First-principles data

| Compound | Symmetry | Case | Functional | Migration barrier for O by vacancies along the easiest path, by a learned potential [eV] |
|---|---|---|---|---|
| weberite-type La3TaO7 | Cmcm | ion: O, by: vacancy, directions: 1 | a learned potential (on structures that it relaxed and DFT didn't) | 1.04 |